Computed values

Task: estimate the HSE06 result for GeO2 (space group C222_1).
Answer: calculated band gap 5.0 eV
Experiment gives GeO2 (amorphous) an optical gap of 5.63 eV.